Computed values

| Crystal | Space group | System | Method | Phonon frequency at 50% of cumulative κ_lat (grain size 100 nm) [cm-1] | Phonon frequency at 90% of cumulative κ_lat (grain size 100 nm) [cm-1] |
|---|---|---|---|---|---|
| CrAsTe | P213, No. 198 | temperature: 300 K | r2SCAN | 69 | 110 |